Computed values

According to optB88-vdW//rev-vdW-DF2, an adlayer of cod on Rh(211) (1.07 nm² cell, cod: 1,5-cyclooctadiene) (remark: not checked against measurements) has a mean adsorption energy per adsorbate (negative if bound) (0.9 per nm²) of -2.69 eV, a mean adsorption energy per adsorbate (negative if bound) (1.9 per nm²) of -2.47 eV and a mean adsorption energy per adsorbate (negative if bound) (2.8 per nm²) of -2.14 eV.
According to r2SCAN+rVV10//rev-vdW-DF2, an adlayer of cymene on Ru(10-11) (1.59 nm² cell, cymene: p-cymene) (remark: not checked against measurements; at best metastable in rev-vdW-DF2; a forced packing, past saturation) has a mean adsorption energy per adsorbate (negative if bound) (3.2 per nm²) of -0.59 eV and a mean adsorption energy per adsorbate (negative if bound) (3.8 per nm²) of 0.70 eV.
At the r2SCAN+rVV10//rev-vdW-DF2 level, an adlayer of NO on Ir(111) (1.03 nm² cell) shows a mean adsorption energy per adsorbate (negative if bound) (1.0 per nm²) of -2.26 eV, a mean adsorption energy per adsorbate (negative if bound) (3.9 per nm²) of -2.19 eV, a mean adsorption energy per adsorbate (negative if bound) (5.8 per nm²) of -2.16 eV, a mean adsorption energy per adsorbate (negative if bound) (7.8 per nm²) of -2.14 eV, a mean adsorption energy per adsorbate (negative if bound) (9.7 per nm²) of -2.13 eV and a mean adsorption energy per adsorbate (negative if bound) (11.6 per nm²) of -2.10 eV.
At the RPBE//rev-vdW-DF2 level, an overlayer of CH₃ on Al-terminated Al₃Ti(110) (lateral cell area: 1.4 nm²) (remark: not checked against measurements; at best metastable in rev-vdW-DF2) shows a mean adsorption energy per adsorbate (negative if bound) (7.1 per nm²) of -1.45 eV, a mean adsorption energy per adsorbate (negative if bound) (8.6 per nm²) of -1.31 eV and a mean adsorption energy per adsorbate (negative if bound) (10.0 per nm²) of -1.17 eV.